DFT results

[GGA-PBE] ordered W0.5Mo0.5SSe (P-6m2), point defect Mo_{Se}^×, 24-atom host supercell: total spin magnetic moment of the cell = 2 μB, largest atomic spin magnetic moment = 1.406 μB
[MACE-MPA-0 (machine-learned potential)] Ba4ScSbTa2O12 (P4/mmm): cell volume per atom = 15 Å3/atom
[GGA-PBEsol] MoN4Nb3 (Pmm2), point defect Sb_{Nb} (site 3 of 3), 8.33% Sb doping: electronic DOS in a window of about ±0.4 eV centered on the Fermi energy = 0.283 states/eV per atom
[PBE0@PBE] ordered SnS1.5Se0.5 (P3m1): computed largest energy gap near the Fermi level = 1.889 eV, computed electronic gap between occupied and empty levels = 1.889 eV